Calculated properties

Crystal	Case	Functional	Remark	Result
aqueous cleavage of the Si-As bond of SiH2(OH)-AsH2 (a cluster model of arsenic-doped silicon) by water (helped by NH3)	3 extra explicit H2O, [etchant] = 1 M, associative pathway	r2SCAN-D4/SMD//B3LYP-D4	this method missed its lab check	Gibbs energy barrier at 25 °C (largest rise from the reactants or any minimum reached first) 43.8 kJ/mol; log10 of the Eyring rate per bond in s⁻¹ (25 °C, 1 mol/L of etchant) 5.1
hydrolysis of the Si-Si bond in SiH2(SiH3)-SiH3 (a cluster model of silicon) in aqueous solution	alt. to lowest path found, direct mechanism with no adduct intermediate, pure H₂O, 2 additional explicit H₂O	DLPNO-CCSD(T)/CBS//B3LYP-D4 plus ωB97M-V/SMD solvation	this method missed its lab check; rough, as a constrained structure stands in for a saddle	Gibbs energy barrier at 25 °C (largest rise from the reactants or any minimum reached first) 177.6 kJ/mol